Calculations on rhombohedral GeSi$_{12}$C [R3m] with r²SCAN+SOC yield a density of states N(E) averaged over approximately E$_F$ ± 0.4 eV of 0.042 states/eV per atom.